compound	case	theory	remark	result
gas-phase reaction Ru(cymene) + Si(OH)(NH2)3 → RuH(OSi(NH2)3)(cymene)	second reactant: a molecular model of a silanol on nitride; surface modeled: silicon nitride; cymene: p-cymene	r2SCAN-D4//ωB97X-D3(BJ) (ωB97X-V for some structures)	not checked against measurements; another of the model's groups binds in the highest saddle, which may lie too low	ΔH‡(298 K) relative to separated reactants on the triplet surface -53.7 kJ/mol
the gas-phase protolysis Ir(MeCp)(cod) + HCl → Ir(cod)Cl + MeCpH	MeCpH: 1-methylcyclopentadiene, cod: 1,5-cyclooctadiene	PBE0-D3(BJ)//ωB97X-D3(BJ)	the same calculation in ωB97M-V missed its lab check on activation energies; the saddle lies below the separated products	activation enthalpy ΔH‡ at 298 K for the singlet pathway from isolated reactants 87.5 kJ/mol
gas-phase reaction CH2CHCHCH2 → CH2CCCH2 + H2	-	r2SCAN+rVV10//PBE0-D3(BJ)	the same calculation in ωB97M-V missed its lab check on main-group barriers	ΔH‡(298 K), single step 451.3 kJ/mol
insertion SiF$_{4}$(g) + SiCl$_{2}$(g) → SiCl$_{2}$FSiF$_{3}$(g)	-	ωB97M-V//ωB97X-D3(BJ)	this method missed its lab check on activation energies	activation enthalpy ΔH‡ at 298 K for the singlet pathway from isolated reactants 74.2 kJ/mol
gas-phase reaction SnCl$_{4}$ + HCOOH → Sn(HCOO)Cl$_{3}$ + HCl	-	PBE0-D3(BJ)//ωB97X-D3(BJ)	the same calculation in ωB97M-V missed its lab check on activation energies	activation enthalpy ΔH‡ at 298 K for the singlet pathway from isolated reactants 42.8 kJ/mol
gas-phase reaction HfCp2Me2 + HF → HfCp2MeF + CH4	-	ωB97M(2)//PBE0-D3(BJ)	not checked against measurements; the reactants first form a complex; the barrier from the reactants' complex may be much higher	ΔH^‡ at 298 K for one step, referenced to isolated reactants 2.4 kJ/mol
the gas-phase reaction CoCp(CO) + Si(OH)(CH3)(OSiH3)2 → CoH(OSi(CH3)(OSiH3)2)Cp(CO)	second reactant: a molecular model of a silanol beside a methyl; surface modeled: a low-k organosilicate	PW6B95-D3(BJ)//ωB97X-D3(BJ)	not checked against measurements	activation enthalpy ΔH‡ at 298 K for the singlet pathway from isolated reactants 83.8 kJ/mol
gas-phase reaction TiEt(OMe)3 → TiH(OMe)3 + C2H4	-	r2SCAN-D4//PBE0-D3(BJ)	not checked against measurements	one-step activation enthalpy at 298 K 146.9 kJ/mol
the gas-phase silylation Si(CH3)3(N(CH3)2) + SiH4 → CH3Si(CH3)2SiH3 + HN(CH3)2	-	r2SCAN-D4//ωB97X-D3(BJ)	not checked against measurements	activation enthalpy ΔH‡ at 298 K for the singlet pathway from isolated reactants 180.6 kJ/mol
the gas-phase oxidative addition RhCl(CO)2 + CH3OH → RhH(CH3O)Cl(CO)2	-	r2SCAN-D4//ωB97X-D3(BJ)	the same calculation in ωB97M-V missed its lab check on activation energies	activation enthalpy ΔH‡ at 298 K for the singlet pathway from isolated reactants 41.2 kJ/mol
bimolecular gas-phase abstraction step CH$_{3}$ + GeH$_{4}$ → CH$_{4}$ + GeH$_{3}$	-	r2SCAN-D4//ωB97X-D3(BJ)	the same calculation in ωB97M-V missed its lab check on activation energies	enthalpy of the doublet transition state relative to the separated reactants at 298 K 10.2 kJ/mol
gas-phase reaction SnEt4 + NH3 → SnEt3(NH2) + C2H6	-	ωB97M-V//PBE0-D3(BJ)	not checked against measurements; the barrier from the reactants' complex may be much higher	ΔH^‡ at 298 K for one step, referenced to isolated reactants 170.8 kJ/mol; ΔG‡ (298 K, 1 bar), one step, relative to separated reactants 214 kJ/mol; ΔG‡ (500 K, 1 bar), one step, relative to separated reactants 243 kJ/mol; ΔG‡ (700 K, 1 bar), one step, relative to separated reactants 271 kJ/mol
the gas-phase protolysis BCl3 + HCOOH → BCl2OCHO + HCl	-	r2SCAN-D4//ωB97X-D3(BJ)	the same calculation in ωB97M-V missed its lab check on activation energies; the saddle lies below the separated products	activation enthalpy ΔH‡ at 298 K for the singlet pathway from isolated reactants -20.5 kJ/mol
gas-phase reaction Mo(cyclo[CH2CHCHCHCHCHCH])(CO)2 + Si(OH)2(OSiH3)2 → MoH(cyclo[CH2CHCHCHCHCHCH])(OSi(OH)(OSiH3)2)(CO)2	second reactant: a molecular model of a geminal silanol; surface modeled: silica	PBE0-D3(BJ)//ωB97X-D3(BJ)	not checked against measurements	activation enthalpy ΔH‡ at 298 K for the singlet pathway from isolated reactants -14.6 kJ/mol
gas-phase silyl group transfer between TiBr$_{4}$ and SiHCl$_{3}$ producing Ti(SiCl$_{3}$)Br$_{3}$ and HBr	-	PW6B95-D3(BJ)//ωB97X-D3(BJ)	not checked against measurements	activation enthalpy ΔH‡ at 298 K for the singlet pathway from isolated reactants 190.3 kJ/mol
gas-phase reaction AlH2(iBu) → AlH + isobutane	-	ωB97M-V//PBE0-D3(BJ)	not checked against measurements	one-step activation enthalpy at 298 K 304.0 kJ/mol; Δ‡G (one step, 298 K, 1 bar) 301 kJ/mol; Δ‡G (one step, 500 K, 1 bar) 299 kJ/mol; Δ‡G (one step, 700 K, 1 bar) 298 kJ/mol